When the dissociation of adsorbed HCO into adsorbed CO and H on Mo/Si-terminated tetragonal MoSi₂(110) is calculated with harmonic transition-state theory on optB88-vdW//rev-vdW-DF2 (remark: the same calculation in rev-vdW-DF2 missed its lab check on barriers), the log10 of the forward rate constant in s⁻¹ at 200 °C is 3.5, the log10 of the forward rate constant in s⁻¹ at 300 °C is 5.4, the log10 of the forward rate constant in s⁻¹ at 400 °C is 6.7 and the log10 kb (s⁻¹ per site, unit coverages) at 300 °C is 0.5.

When the step from cyclo[CCH(O)CH₂CH₂CCHCH₂CH₂]* and O* (initial state) to cyclo[CCH(O)CH₂CH₂CCHCH₂CH]* and OH* (final state) on the Rh(211) facet is calculated with harmonic transition-state theory on RPBE//rev-vdW-DF2, the common logarithm of the rate constant of the forward reaction in s⁻¹ per site, at 200 °C and unit coverages is -1.7, the common logarithm of the rate constant of the forward reaction in s⁻¹ per site, at 300 °C and unit coverages is 0.9, the common logarithm of the rate constant of the forward reaction in s⁻¹ per site, at 400 °C and unit coverages is 2.8 and the log10 kb (s⁻¹ per site, unit coverages) at 300 °C is -4.7.

When the reaction CH3CH2CH2CH2* → CH3CH2CH2CH* + H* on Ir(111) is calculated with harmonic transition-state theory on r²SCAN+rVV10//rev-vdW-DF2 (remark: the same calculation in rev-vdW-DF2 missed its lab check on barriers), the log10 of the forward rate constant in s⁻¹ at 200 °C is 10.9, the log10 of the forward rate constant in s⁻¹ at 300 °C is 11.3, the log10 of the forward rate constant in s⁻¹ at 400 °C is 11.6 and the log10 kb (s⁻¹ per site, unit coverages) at 300 °C is 8.2.

We ran harmonic transition-state theory on rev-vdW-DF2 on the surface reaction N₂O(ad) → NO(ad) + N(ad) on ethylbenzene-modified Ru(0001) (1.3 molecules nm⁻²) (1.59 nm² cell, PhEt: ethylbenzene) (remark: this method missed its lab check on clean surfaces' barriers) and found that its log10 of the forward rate constant in s⁻¹ at 200 °C is 11.6, its log10 of the forward rate constant in s⁻¹ at 300 °C is 11.9, its log10 of the forward rate constant in s⁻¹ at 400 °C is 12.0, its log10 kb (s⁻¹ per site, unit coverages) at 300 °C is -6.2 and its log10 of the probability of reaction per impinging gas molecule at 300 °C, provided the layer does not block it is 0.0.

When CH₃NH₂* → CH₂NH₂* + H* on Al/Sc-terminated Al₃Sc(111) is calculated with harmonic transition-state theory on RPBE//rev-vdW-DF2, the log10 of the forward rate constant in s⁻¹ at 200 °C is -2.5, the log10 of the forward rate constant in s⁻¹ at 300 °C is 0.1, the log10 of the forward rate constant in s⁻¹ at 400 °C is 2.0, the log10 kb (s⁻¹ per site, unit coverages) at 300 °C is 3.1 and the log10 of the reactive sticking probability at 300 °C is -11.1.

When CH₃CH(CH₃)NCHCHNC(CH₃)CH₃* → CH₃CH(CH₃)NCHCHNC(CH₂)CH₃* + H* on Al/Co-terminated CoAl(110) is calculated with harmonic transition-state theory on optB88-vdW//rev-vdW-DF2 (remark: the same calculation in rev-vdW-DF2 missed its lab check on barriers; the program warned about an electronic state), the log10 of the forward rate constant in s⁻¹ at 200 °C is 7.0, the log10 of the forward rate constant in s⁻¹ at 300 °C is 8.2, the log10 of the forward rate constant in s⁻¹ at 400 °C is 9.0 and the log10 kb (s⁻¹ per site, unit coverages) at 300 °C is 1.6.

We ran harmonic transition-state theory on RPBE//rev-vdW-DF2 on the reaction Mo((CH3)3CN)2(N(CH3)2)2* → Mo((CH3)3CN)2(CH3NCH2)(N(CH3)2)* + H* on Mo(110) precovered with 2.3 (CH3)3CN per nm² (1.75 nm² cell) (remark: may be too fast, as any rise to the separated fragments isn't counted; the reactant is unbound in this method, so this means little) and found that its log10 of the forward rate constant in s⁻¹ at 200 °C is 7.5, its log10 of the forward rate constant in s⁻¹ at 300 °C is 8.3 and its log10 of the forward rate constant in s⁻¹ at 400 °C is 9.0.

We ran harmonic transition-state theory on RPBE//rev-vdW-DF2 on the reaction ZrI3* → ZrI2* + I* on Si-terminated ZrSi2(021) (axes c < a < b) and found that its log10 of the forward rate constant in s⁻¹ at 200 °C is 7.6, its log10 of the forward rate constant in s⁻¹ at 300 °C is 8.4, its log10 of the forward rate constant in s⁻¹ at 400 °C is 9.0 and its log10 kb (s⁻¹ per site, unit coverages) at 300 °C is 6.4.

When decomposition of surface-bound cyclo[CH(SiH)CHCHCHCH] to surface cyclopentadienyl and surface SiH on NiSi(111) terminated by both Ni and Si is calculated with harmonic transition-state theory on RPBE//rev-vdW-DF2, the log10 of the forward rate constant in s⁻¹ at 200 °C is 10.7, the log10 of the forward rate constant in s⁻¹ at 300 °C is 11.3, the log10 of the forward rate constant in s⁻¹ at 400 °C is 11.7 and the log10 kb (s⁻¹ per site, unit coverages) at 300 °C is 1.7.

When SiFN(CH₃)₂(ads) → N(CH₃)₂(ads) + SiF(ads) on IrSi(011) with Si termination, axes b < a < c is calculated with harmonic transition-state theory on optB88-vdW//rev-vdW-DF2 (remark: the same calculation in rev-vdW-DF2 missed its lab check on barriers), the log10 of the forward rate constant in s⁻¹ at 200 °C is 5.1, the log10 of the forward rate constant in s⁻¹ at 300 °C is 6.6, the log10 of the forward rate constant in s⁻¹ at 400 °C is 7.7 and the log10 kb (s⁻¹ per site, unit coverages) at 300 °C is 10.9.

When the surface reaction Ti(CH₃)(NH₂)Cl₃_ads → Ti(NH₂)Cl₃_ads + CH₃_ads at the N/Ti-terminated (100) surface of TiN is calculated with harmonic transition-state theory on optB88-vdW//rev-vdW-DF2 (remark: the same calculation in rev-vdW-DF2 missed its lab check on barriers), the log10 of the forward rate constant in s⁻¹ at 200 °C is 0.9, the log10 of the forward rate constant in s⁻¹ at 300 °C is 2.8, the log10 of the forward rate constant in s⁻¹ at 400 °C is 4.2 and the log10 kb (s⁻¹ per site, unit coverages) at 300 °C is -1.6.

When the splitting of Ta(CO)₃* into Ta(CO)₂* and CO* on the TaSi₂(101̄2) surface with silicon as the outermost layer is calculated with harmonic transition-state theory on rev-vdW-DF2 (remark: this method missed its lab check on barriers), the log10 of the forward rate constant in s⁻¹ at 200 °C is 8.3, the log10 of the forward rate constant in s⁻¹ at 300 °C is 9.0, the log10 of the forward rate constant in s⁻¹ at 400 °C is 9.5 and the log10 kb (s⁻¹ per site, unit coverages) at 300 °C is 9.1.

When the elementary step CH₃CN* + O* → CH₂CN* + OH* on Cu(111) is calculated with harmonic transition-state theory on optB88-vdW//rev-vdW-DF2 (remark: the same calculation in rev-vdW-DF2 missed its lab check on barriers; a lower minimum lies just before the saddle), the common logarithm of the rate constant of the forward reaction in s⁻¹ per site, at 200 °C and unit coverages is 10.0, the common logarithm of the rate constant of the forward reaction in s⁻¹ per site, at 300 °C and unit coverages is 10.3 and the common logarithm of the rate constant of the forward reaction in s⁻¹ per site, at 400 °C and unit coverages is 10.5.

When the reaction cyclo[C(CHCH3)CHCHCHCH]* → cyclo[C(CHCH2)CHCHCHCH]* + H* on Ni-terminated δ-Ni2Si(100) (axes b < a < c) is calculated with harmonic transition-state theory on optB88-vdW//rev-vdW-DF2 (remark: the same calculation in rev-vdW-DF2 missed its lab check on barriers), the log10 of the forward rate constant in s⁻¹ at 200 °C is 5.4, the log10 of the forward rate constant in s⁻¹ at 300 °C is 6.7, the log10 of the forward rate constant in s⁻¹ at 400 °C is 7.6, the log10 kb (s⁻¹ per site, unit coverages) at 300 °C is 7.5 and the log10 of the reactive sticking probability at 300 °C is 0.0.

We ran harmonic transition-state theory on rev-vdW-DF2 on Mo(HN(CH₃)₂)(NH₂)* dissociation to Mo(NH₂)* + HN(CH₃)₂* on β-Mo₂N(001) (Mo/N-terminated) (remark: this method missed its lab check on barriers) and found that its log10 of the forward rate constant in s⁻¹ at 200 °C is 6.0, its log10 of the forward rate constant in s⁻¹ at 300 °C is 7.2, its log10 of the forward rate constant in s⁻¹ at 400 °C is 8.1 and its log10 kb (s⁻¹ per site, unit coverages) at 300 °C is 8.4.

When the reaction Ti(CH3CH(CH3)O)* → Ti(CH3C(CH3)O)* + H* on Al-terminated Al3Ti(110) is calculated with harmonic transition-state theory on rev-vdW-DF2 (remark: this method missed its lab check on barriers; the barrier may be too low, as DFT didn't follow the whole path), the log10 of the forward rate constant in s⁻¹ at 200 °C is 4.8, the log10 of the forward rate constant in s⁻¹ at 300 °C is 6.1, the log10 of the forward rate constant in s⁻¹ at 400 °C is 7.0 and the log10 kb (s⁻¹ per site, unit coverages) at 300 °C is 10.6.